DFT results

Cs4Si3S3 (space group Fmm2) by PBEsol -> cell volume per atom 34.2 A^3/atom
ZnMgO2 (space group R-3m), -4.5% biaxial strain parallel to (0001) by MACE-MPA-0 (machine-learned potential) -> cell volume per atom 9.3 A^3/atom
TiHf2GeO8 (space group P2), ε_[001] = +0.75%, uniaxial by PBEsol (remark: doubtful) -> harmonic mean of the directional hole effective masses 2.390 m_e
RbGeBr3 (space group Pm-3m), at 2 GPa by PET-OMat-S (machine-learned potential) -> bulk modulus B 31 GPa
Ga2InAs3 (space group I-4m2), +0.8% biaxial strain parallel to (001) by CHGNet 0.3.0 (machine-learned potential) -> frequency of the lowest Γ-point optical mode (negative values denote imaginary frequencies) 41.92 cm-1
Al2O3 (space group Pbcn) by PBEsol -> harmonic mean of the directional hole effective masses 1.008 m_e
Ni6PtMn (space group Fm-3m), ε_[001] = +1.5%, uniaxial by SevenNet-l3i5 (machine-learned potential) -> cell volume per atom 11.7 A^3/atom
CePdSn (space group F-43m) by MACE-MPA-0 (machine-learned potential) -> bulk modulus B 77 GPa